DFT results

RuNi2Cu (space group R3m); BLYP (remark: doubtful); net magnetic moment μ: 0.18 μB/atom
Mn3CuIn4 (space group I4/mmm); DFT-PBEsol (remark: not the ground state); net magnetic moment μ: 1.11 μB/atom
(100) RhCo2 surface (space group P4/nmm), 6.5 Å film; DFT-HSE06; net magnetic moment μ: 1.68 μB/atom
(100) GdTe2 surface (space group P4/nmm), 4.4 Å film; DFT-HSE06 (remark: doubtful); net magnetic moment μ: 2.33 μB/atom
(001) Cr3Co surface (space group Cmcm), 8.0 Å film; DFT-r2SCAN (remark: doubtful); net magnetic moment μ: 0.86 μB/atom
EuPd3, film with its surfaces parallel to the (111) planes, about 7 Å thick, with Sc for the outermost Eu; HSE03; net magnetic moment μ: 0.50 μB/atom
(100) NdNi2Ge2 surface (space group I4/mmm), 8.1 Å film; DFT-PBEsol; net magnetic moment μ: 0.70 μB/atom
(100) Fe8Al2Si surface (space group C2/m), 15.0 Å film; N12; net magnetic moment μ: 1.29 μB/atom